DFT results

formula, symmetry, functional, result
monoclinic GaSnY4, C2/c, r2SCAN, nearest neighbours (Y–Ga) 3.00 Å; nearest neighbours (Y–Sn) 3.20 Å
hexagonal AsGa2Ti6, P-62m, r2SCAN, nearest neighbours (Ti–As) 2.53 Å; nearest neighbours (Ti–Ga) 2.61 Å
Ti3Cu4Ga2, C2/m, r2SCAN, nearest neighbours (Cu–Cu) 2.41 Å; nearest neighbours (Cu–Ga) 2.43 Å; nearest neighbours (Ti–Ti) 2.68 Å
monoclinic AsCl6CuTl, C2, r2SCAN+rVV10, nearest neighbours (Cu–Cl) 2.23 Å; nearest neighbours (As–Cl) 2.26 Å; nearest neighbours (Tl–Cl) 3.09 Å
monoclinic F7Rb3Zr, Cm, r2SCAN, nearest neighbours (Zr–F) 2.08 Å; nearest neighbours (Rb–F) 2.72 Å
monoclinic GeLa2NiPt6, C2/m, r2SCAN, nearest neighbours (Pt–Ge) 2.48 Å; nearest neighbours (Ni–Pt) 2.49 Å; nearest neighbours (La–Pt) 3.11 Å
Au2HfIn, Fm-3m, r2SCAN, nearest neighbours (Au–Hf) 2.92 Å; nearest neighbours (Au–In) 2.92 Å
rhombohedral C9H21ClF3N3Si, R3c, r2SCAN+rVV10, nearest neighbours (H–C) 1.09 Å; nearest neighbours (N–C) 1.49 Å; nearest neighbours (Si–F) 1.65 Å; nearest neighbours (H–Cl) 2.63 Å
tetragonal GeSY2, I41/amd, r2SCAN, nearest neighbours (Y–Ge) 2.86 Å; nearest neighbours (Y–S) 2.86 Å
LiSr2RuN4, P21/m, r2SCAN, nearest neighbours (Ru–N) 1.80 Å; nearest neighbours (Li–N) 1.97 Å; nearest neighbours (Sr–N) 2.60 Å
Sc2MgZn3, P-3m1, r2SCAN, nearest neighbours (Sc–Zn) 2.82 Å; nearest neighbours (Mg–Zn) 2.83 Å
triclinic Cu3O14V4Zn, P1, r2SCAN+U, nearest neighbours (V–O) 1.65 Å; nearest neighbours (Cu–O) 1.91 Å; nearest neighbours (Zn–O) 1.98 Å
SrCaCuGa, Amm2, r2SCAN, nearest neighbours (Cu–Ga) 2.40 Å; nearest neighbours (Ca–Ga) 3.08 Å; nearest neighbours (Sr–Cu) 3.13 Å
Ni9AlB8, Cmcm, r2SCAN, nearest neighbours (B–B) 1.72 Å; nearest neighbours (Ni–B) 2.06 Å; nearest neighbours (Ni–Al) 2.43 Å
orthorhombic AuZn2, Cmcm, r2SCAN, nearest neighbours (Zn–Zn) 2.69 Å; nearest neighbours (Au–Zn) 2.71 Å
orthorhombic Pt5SnZn2, Pbam, r2SCAN, nearest neighbours (Pt–Zn) 2.62 Å; nearest neighbours (Pt–Sn) 2.68 Å
cubic AlOSc3, Pm-3m, r2SCAN, nearest neighbours (Sc–O) 2.19 Å; nearest neighbours (Sc–Al) 3.09 Å
Ba6Bi6O17, Immm, r2SCAN, nearest neighbours (Bi–O) 2.14 Å; nearest neighbours (Ba–O) 2.77 Å
orthorhombic BC3K2N3, Fdd2, r2SCAN, nearest neighbours (C–N) 1.18 Å; nearest neighbours (B–C) 1.50 Å; nearest neighbours (K–N) 2.86 Å
orthorhombic Cu5Ga2Ir, Pbam, r2SCAN, nearest neighbours (Cu–Cu) 2.52 Å; nearest neighbours (Cu–Ga) 2.55 Å; nearest neighbours (Ir–Ga) 2.56 Å
tetragonal CuNi15Sb4, P4/mmm, r2SCAN, nearest neighbours (Ni–Cu) 2.46 Å; nearest neighbours (Ni–Ni) 2.46 Å; nearest neighbours (Ni–Sb) 2.56 Å
orthorhombic GeSeTe, Pmm2, r2SCAN+rVV10, nearest neighbours (Ge–Se) 2.41 Å; nearest neighbours (Ge–Te) 2.61 Å
rhombohedral Br6CdSn2, R-3m, r2SCAN+rVV10, nearest neighbours (Cd–Br) 2.82 Å; nearest neighbours (Sn–Br) 2.98 Å
monoclinic Cs2O7Pu2, C2/m, r2SCAN+U, nearest neighbours (Pu–O) 1.81 Å; nearest neighbours (Cs–O) 2.97 Å